Computed values

Q: What does PBE+D3(BJ) give for Al6CuAg (space group P4/mmm, tetragonal) (biaxial ε∥ = +1.6%, (001) plane)?
A: The density of states within about 0.2 eV of the Fermi level is 0.375 states/eV per atom.

Task: estimate the DFT-PBEsol result for Co2Rh2Ru2TiTa (space group Pmmm, orthorhombic) (biaxial ε∥ = -1.2%, (001) plane).
Answer: density of states within about 0.2 eV of the Fermi level 1.065 states/eV per atom, energy relative to the unstrained cell 4.937 meV/atom and mean in-plane stress, positive in tension -4.751 GPa